We ran ωB97M-V//r²SCAN+rVV10 on the reaction aniline → NHPh* + H* (by N-H scission, opening one of the surface's Si-Ge bonds) on H-terminated Si0.5Ge0.5(100)-(2×1) (one H per dimer atom) (surface cell area 1.22 nm²) (remark: r2SCAN+rVV10 missed its lab check on barriers; one random arrangement of the alloy) and found that its activation barrier (from the adsorbed state) is 0.92 eV and its transition-state energy (relative to the separated reactants) is 0.43 eV.
When an ordered monolayer of the alcohol C18H38O (R-OH → RO* + H*, R = octadecyl, H* on a surface anion) on alpha-phase Al2O3 with a clean exposed (0001) plane is calculated with rev-vdW-DF2 (remark: this kind of calculation missed its lab check), the packing density with the lowest energy per molecule (out of 2.56, 3.41 and 5.11) is 3.41 molecules/nm².
When perovskite-type SrHfO3 (single-domain (001) film, +3% biaxial epitaxial strain, Pnma, apc ≤ bpc, at 0 K and constant strain) is calculated with PBEsol (remark: not checked against measurements), the permittivity between fields of ±1 MV/cm (normal to the film) is 27.8, the polarization induced by 1 MV/cm (normal to the film) is 2.37 μC/cm² and the energy density stored at 1 MV/cm (normal to the film) is 1.18 J/cm³.
We ran r²SCAN-D4//ωB97X-D3(BJ) on dissociative electron attachment to gas-phase ZrCl3(OCH2CF3) yielding Cl⁻ and ZrCl2(OCH2CF3) (remark: not checked against measurements) and found that its thermochemical threshold energy at 0 K is 1.43 eV.
We ran r²SCAN on complex of one oxygen vacancy and 2 hydrogen atoms near the a-SiO2/a-InGaZnO4 interface (3.3 Å deep in a-InGaZnO4, measured from interface 1) (remark: one site in one model; one charge is only metastable; the glass itself may hold the carrier; the passivant doesn't stay bonded at the defect; includes a wider rearrangement of the stack; an unsure charge correction; the same calculation in HSE06 missed its lab check) and found that its transition level above valence band of amorphous InGaZnO4 (+4/+2) is 1.81 eV.
We ran r²SCAN+rVV10 on monoclinic (P21/c) HfO2 with La on 3.12% and Al on 3.12% of cation sites and compensating vacancies on 1.56% of O sites (0 GPa, Hf30LaAlO63 quasirandom supercell, single configuration) (remark: not checked against measurements) and found that its mean optical permittivity is 4.54.
We ran LAK + Boltzmann transport with a constant relaxation time on LaMgRh (space group Pnma, orthorhombic) (DFT-r2SCAN optimised structure, b0 < a0 < c0) (remark: the same calculation in r2SCAN missed its lab check on Hall coefficients for a constant mean free path; so anisotropic that a polycrystal's value can lie far from the mean) and found that its ordinary weak-field Hall coefficient at 295 K (negative if electron-like) (field along a) is -2.96 ×10⁻¹⁰ m³/C, its ordinary weak-field Hall coefficient at 295 K (negative if electron-like) (field along b) is -2.20 ×10⁻¹⁰ m³/C, its ordinary weak-field Hall coefficient at 295 K (negative if electron-like) (field along c) is 2.04 ×10⁻¹⁰ m³/C and its ordinary weak-field Hall coefficient at 295 K (negative if electron-like) (averaged over directions) is -1.04 ×10⁻¹⁰ m³/C.
When an In atom (bonded to 5 O; 2.78 Å from the defect) at interstitial H (charge -1; as a hydroxyl; nearest metals In at 2.6 Å, In at 2.6 Å, Ga at 2.7 Å, Ga at 2.8 Å and In at 2.8 Å) in amorphous InGaZnO4 of low density (5.24 g/cm³) is calculated with HSE06 on r²SCAN geometries (remark: such values missed their lab check, which had only other elements; a learned potential made the glass; metals trap two of the electrons, and in HSE06 such forms are almost never as stable as charge +1), the quadrupole coupling C_Q of ¹¹⁵In is -332 MHz.
When a lone rhodium adatom at a B step on Rh(111) whose edge has tin in every second site is calculated with PBEsol (remark: the same calculation in r2SCAN+rVV10 missed its lab check on metal adatoms; the adatom is metastable, as it's lower once it enters or rearranges the surface; the added element's arrangement is assumed), the adsorption energy at the step's foot, from the free atom (negative if bound) is -5.881 eV.
We ran r²SCAN molecular dynamics on one impact of a neutral 15 eV Ar atom on restructured a-Si3N4 with NH2 and NH (incident along the normal, aimed at a point 0.1 Å from the highest Si atom, on a line that passes 0.60 Å from H 0.7 Å above the top and 0.66 Å from N at the top, slab at 0 K, at the moment of the greatest force on the projectile) (remark: one trajectory, not a mean; a learned potential made the glass) and found that its force on the projectile is 12.4 eV/Å, its distance from the projectile to the nearest N atom is 1.92 Å and its depth of the projectile (below the host's highest atom, negative above it) is -1.48 Å.
When the reaction Ir(C2H4)2(acac)(g) + 3 NH3(g) → Ir(s) + 2 C2H4(g) + 3 HCN(g) + 2 CO(g) + 13/2 H2(g) (acac: acetylacetonate) is calculated with RPBE//rev-vdW-DF2 (remark: this method missed its lab check, putting depositions too far uphill), the electronic reaction energy is 8.22 eV, the reaction free energy with each gas at 1 bar (200 °C) is 0.13 eV, the reaction free energy with each gas at 1 bar (300 °C) is -1.20 eV and the reaction free energy with each gas at 1 bar (400 °C) is -2.53 eV.
We ran RPBE//rev-vdW-DF2 on *SiH3CH3 → *CH3 + *SiH3 on the Si-terminated (111) facet of C54-TiSi2 (remark: the reactant is unbound in this method, so this means little) and found that its activation barrier from the adsorbed reactant is 0.86 eV.
We ran HISS on Cl_O in amorphous In-Ga-Zn-O (In:Ga:Zn = 4:1:1) (O site with Zn–O = 2.02 Å and In–O = 2.16, 2.16, 2.39 Å before defect formation, EF = E_CBM, chemical potentials from ½Cl2 and ½O2) (remark: a learned potential made the glass; not checked against measurements; one site in one model) and found that its formation energy (charge +1) is 1.37 eV and its formation energy (charge -1) is 2.79 eV.
We ran rev-vdW-DF2 on an adlayer of iPr-amd on Ni-terminated δ-Ni2Si(100) (axes b < a < c) (1.57 nm² cell, iPr-amd: N,N'-diisopropylacetamidinate) (remark: not checked against measurements; a forced packing, past saturation) and found that its mean formation energy per adsorbate (2.5 per nm², against CH4(g), NH3(g) and H2(g)) is 6.40 eV.
When tricarbonyl(cycloheptatriene)molybdenum adsorbed on a full inhibitor layer of acetylacetone (enol) (bound by Hacac → C5H7O2* + ½ H2; 3.3 per nm²), less one molecule per cell, on pristine Mo(110) (surface cell area 1.54 nm²) is calculated with optB88-vdW//r²SCAN+rVV10 (remark: not checked against measurements), the molecular adsorption energy (negative if bound) is -1.29 eV.
We ran ωB97X-D3(BJ) on gaseous SnMe(NH2)⁻ (doublet, anion of: amido(methyl)tin) and found that its Sn-C distance is 2.232 Å, its Sn-N distance is 2.142 Å and its C-Sn-N angle is 90 degrees.
When the reaction cyclo[C(C(CH2)(CH3))CH(O)CHC(CH2)CHCH]* + O* → cyclo[C(C(CH2)2)CH(O)CHC(CH2)CHCH]* + OH* on Ru(0001) is calculated with optB88-vdW//rev-vdW-DF2 (remark: the same calculation in rev-vdW-DF2 missed its lab check), the activation barrier from the separately adsorbed reactants is 1.21 eV.
When Ce on Li's site in ferroelectric LiNbO3 (space group R3c) is calculated with DD-RSH-CAM (remark: not checked against measurements), the zero phonon line (hole capture at charge +2) is 3.75 eV, the relaxation energy (hole capture at charge +2) is 1.23 eV, the mean phonon energy (hole capture at charge +2) is 71 meV, the lower bound on the Huang Rhys factor (hole capture at charge +2) is 17.2, the classical barrier to nonradiative capture (hole capture at charge +2) is 1.30 eV and the emission peak if radiative (hole capture at charge +2) is 2.52 eV.
When the gas-phase reaction GeH3(OH) → GeH2 + H2O is calculated with PBE0-D3(BJ) (remark: not checked against measurements), the reaction enthalpy at 298 K is 167.8 kJ/mol and the reaction entropy at 298 K and 1 bar is 137 J/(mol K).
When the reactant complex of the gas-phase reaction Al(CH3)3 + cyclo[NHSiH2NHSiH2] → Al(cyclo[NSiH2NHSiH2])(CH3)2 + CH4 (singlet; second reactant: a molecular model of a silazane ring of two Si; surface modeled: silicon nitride) is calculated with ωB97X-D3(BJ), the H-C distance (bond that the reaction forms) is 3.14 Å and the H-C Mayer bond order (bond that the reaction forms) is 0.00.
We ran scalar-relativistic MP2 on an isolated Sc⁰–Co⁰ atom pair (lowest state found, head-on (180° c.m. scattering), c.m. energies) (remark: not checked against measurements) and found that its distance of closest approach (at 100 eV) is 0.879 Å, its distance of closest approach (at 300 eV) is 0.690 Å, its distance of closest approach (at 1000 eV) is 0.507 Å and its distance of closest approach (at 3000 eV) is 0.3403 Å.
We ran r²SCAN on an In atom (bonded to 5 O; 3.14 Å from the defect) at an O vacancy holding one H (charge -1; as H on metal; the missing O was bonded to 1 In, 1 Ga and 1 Zn; nearest metals In at 2.2 Å, In at 2.6 Å, Ga at 3.3 Å, Zn at 3.6 Å and Ga at 3.8 Å) in amorphous InGaZnO_x (In/Ga/Zn molar ratio 2/1/1) (remark: such values missed their lab check, which had only other elements; a learned potential made the glass; it may ionize in a larger cell; metals trap two of the electrons, and in HSE06 such forms are almost never as stable as charge +1; includes a lasting rearrangement of the glass) and found that its quadrupole coupling C_Q of ¹¹⁵In is 307 MHz and its field-gradient asymmetry η is 0.84.
When a recoil event initiated on the carbon sublattice of silicon carbide (space group F-43m, cubic) (struck atom bonded to 4 Si, 24.8 eV transferred, single event, 184 atoms per cell, 0 K, initial momentum ~3° off [110] and 33° off the direction to a bonded atom, C lying 3.1 Å downrange at a lateral offset of 0.2 Å) is calculated with r²SCAN molecular dynamics, the kinetic energy of the struck atom (at 269.81 fs) is 0.07 eV.
When the gas-phase dipolar dissociation e⁻ + CH2ClCH2Cl → CH2Cl⁺ + CH2Cl⁻ + e⁻ (parent molecule: 1,2-dichloroethane) is calculated with r²SCAN-D4//ωB97X-D3(BJ) (remark: not checked against measurements), the thermochemical threshold energy at 0 K is 11.78 eV.
We ran r²SCAN-D4//ωB97X-D3(BJ) on the gas-phase dissociative ionization e⁻ + Si(NMe2)4 → Si(NMe2)3⁺ + NMe2 + 2 e⁻ (remark: not checked against measurements) and found that its thermochemical threshold energy at 0 K is 8.82 eV.
We ran PBEsol at r²SCAN's lattice on Ti on Hf's site next to interstitial O in monoclinic HfO2 (space group P21/c) (charge +2, C1 symmetry, local vibrational mode: the only one) (remark: its lab check passed, but had no case like this; may lie within the host's longitudinal optical band) and found that its harmonic wavenumber is 831 cm-1.
We ran ωB97M(2)//PBE0-D3(BJ) on the gas-phase reaction Si(NMe2)3(SH) → Si(NMe2)3 + SH (remark: not checked against measurements) and found that its bond dissociation enthalpy at 298 K is 403.8 kJ/mol.
When a C atom (bonded to H and 2 C; one of 3 alike) of intact adsorbed pyridine on bare GaAs(110) (coverage 0.74 per nm²) is calculated with HSE06 ΔSCF on r²SCAN+rVV10 geometries (remark: not checked against measurements; less sure, as electrons probably drifted into a level that the hole pulls down), the core-level C 1s binding-energy shift (relative to C bonded to H and 2 C in gaseous pyridine, 1.39 and 1.39 Å from its heavy neighbours) is -0.27 eV.
We ran transition-state theory with Eckart tunneling on ωB97M-V//ωB97X-D3(BJ) on the gas-phase reaction Mo(cyclo[CH2CHCHCHCHCHCH])(CO)2 + Si(OH)2(OSiH3)2 → MoH(cyclo[CH2CHCHCHCHCHCH])(OSi(OH)(OSiH3)2)(CO)2 (second reactant: a molecular model of a geminal silanol; surface modeled: silica) (remark: not checked against measurements; overstated, as the saddle lies below the reactants) and found that its log10 of the reaction probability per collision (100 °C, high-pressure limit) is -6.8, its log10 of the reaction probability per collision (200 °C, high-pressure limit) is -7.0, its log10 of the reaction probability per collision (300 °C, high-pressure limit) is -7.0 and its log10 of the reaction probability per collision (400 °C, high-pressure limit) is -7.1.
We ran HSE06 on r²SCAN+rVV10 geometries on a vacuum-separated ZrO2 (111) slab containing 2 cation planes and constructed from the non-centrosymmetric orthorhombic structure (space group Pca2_1) (polar c axis, 1×2 supercell, 1 O²⁻ added to the positive surface and as many removed from the negative surface per 92 Å² cell, surfaces labeled by the as-cut polarization) (remark: not checked against measurements; the film left that phase as it relaxed, and what it became depends on the search) and found that its excess energy per surface area (mean of both faces, relative to the crystal) is 0.975 J/m², its energy relative to the bulk monoclinic (P21/c) phase is 759.0 meV per cation, its energy change from the bare film (per pair of charges put on the faces, negative if favorable) is -1.777 eV and its vacuum level at the polarization's positive face minus that at its negative face is 0.04 eV.
We ran RPBE on the asymmetric 73° grain boundary (4 -1 -3)/(-2 1 15) in D023 Al3Zr (remark: not checked against measurements) and found that its grain boundary energy is 1.1 J/m².
When C_S in freestanding 1L WS2 (2H phase, biaxial strain ε = +2%) is calculated with r²SCAN+rVV10 with spin–orbit coupling (remark: such values missed their lab check), the transition level above valence band (0/-1) is 1.11 eV, the transition level below conduction band (0/-1) is 0.32 eV and the transition level relative to the vacuum level (0/-1) is -4.68 eV.